First-principles data

| compound | space group | case | functional | remark | theoretical biaxial strength at the first true-stress peak [GPa] | biaxial engineering strain at peak stress [%] |
|---|---|---|---|---|---|---|
| Al1 As1 | F-43m, #216 | under equibiaxial tensile strain in the (100) plane, relaxed along the normal | RPBE | not checked against measurements | 11.8 | 20 |